scandium manganese carbide (ScMn₂C₂) (space group Fddd, no. 70)
functional: GGA-PBEsol
DOS near E_F (about ±0.4 eV): 0.700 states/eV per atom